First-principles data

Co₃MoRh₃Ta in P6̄m2 / AM05 / density of electronic states g(E) within roughly 0.4 eV on either side of the Fermi level 0.925 states/eV per atom / spin polarisation near the Fermi level -4.94 % / highest spin magnetic moment among all atomic sites 0.451 μB
ruthenium monophosphide (RuP) in C2/m / vdW-DF2 / density of electronic states g(E) within roughly 0.4 eV on either side of the Fermi level 0.597 states/eV per atom
C₂GeNb in P3m1, Nb-site Ta (site 2 of 4), doped with 25% tantalum / MS2 / density of electronic states g(E) within roughly 0.4 eV on either side of the Fermi level 0.294 states/eV per atom
C₄Ge₅Si in Cm / r2SCAN meta-GGA / density of electronic states g(E) within roughly 0.4 eV on either side of the Fermi level 0.082 states/eV per atom / energy of mixing ΔE_mix (reference states: Ge₃C₂ and Si₃C₂, both in space group Imm2) -19.72 meV atom⁻¹
AsIn₄N₃ in Pmm2, In-site Si (next to 2 N), 1 out of 16 / DFT (PBEsol) / density of electronic states g(E) within roughly 0.4 eV on either side of the Fermi level 0.088 states/eV per atom
In7Al in Fm-3m, neutral Al vacancy, 32-atom cell / DFT (PBEsol) (remark: doubtful) / density of electronic states g(E) within roughly 0.4 eV on either side of the Fermi level 0.555 states/eV per atom
CoSe₂Ti₃Zr₃ in P6̄2m, Se-site Cl, doped with 25% chlorine / r2SCAN meta-GGA / density of electronic states g(E) within roughly 0.4 eV on either side of the Fermi level 0.726 states/eV per atom
Ca₂Pt₄Si₃Zn in P4̄m2, Pt-site Ga (site 2 of 3), 1 out of 16 / SOGGA / density of electronic states g(E) within roughly 0.4 eV on either side of the Fermi level 0.462 states/eV per atom